crystal & symmetry & system & functional & result & expt. \\
\hline
TiRuRhAl & P4mm & - & r²SCAN & a-axis lattice constant 3.049 Å; c 5.985 Å; calculated density 8.321 g/cm3; ⟨d$_{NN}$⟩ 2.607 Å; average bond length from Rh to its 14 closest atoms 2.809 Å & - \\
rock-salt barium sulfide & #225 & - & GGA-PBE & a-axis lattice constant 6.428 Å & a = 6.39 Å (rock salt) \\
CdSnMg$_2$Se$_4$ & #123 & - & GGA-PBEsol & a-axis lattice constant 4.004 Å; c 11.27 Å & - \\
Co$_6$ZrGe$_6$ & #162 & Bi$_{\mathrm{Ge}}$ defect (site 3 of 3), 1 in 18 & GGA-PBE & a-axis lattice constant 5.103 Å; c 7.839 Å; avg. dopant–NN distance (6 neighbors) 2.577 Å; per-atom volume change ΔV/V$_0$ 2.352 % & - \\
ordered WTe$_{1.5}$S$_{0.5}$ & - & 2D form & GGA-PBEsol & a-axis lattice constant 3.406 Å; cell length b 5.878 Å; ⟨d$_{NN}$⟩ 2.555 Å; out-of-plane distance between the outermost atoms 3.761 Å; average bond length from W to its 6 closest atoms 2.637 Å & - \\
tantalum phosphide (TaP) & #187 & Te$_{\mathrm{P}}$ defect, under -1.2% of biaxial strain in the (0001) plane, 25% Te & GGA-PBE & a-axis lattice constant 3.281 Å; c 3.538 Å; avg. dopant–NN distance (6 neighbors) 2.669 Å; per-atom volume change ΔV/V$_0$ 5.003 % & - \\
Ge$_3$Si$_4$ & #44 & As$_{\mathrm{Si}}$ defect (site 6 of 8), 1 in 16 & GGA-PBEsol & a-axis lattice constant 3.938 Å; cell length b 3.922 Å; c 38.65 Å; avg. dopant–NN distance (4 neighbors) 2.442 Å; per-atom volume change ΔV/V$_0$ 0.306 % & - \\
ordered Hf$_{0.75}$Zr$_{0.25}$O$_2$ & #25 & N$_{\mathrm{O}}$ defect (site 2 of 6), 12.5% N & GGA-PBEsol & a-axis lattice constant 3.566 Å; cell length b 7.312 Å; c 5.112 Å; avg. dopant–NN distance (2 neighbors) 2.102 Å; per-atom volume change ΔV/V$_0$ 1.103 % & - \\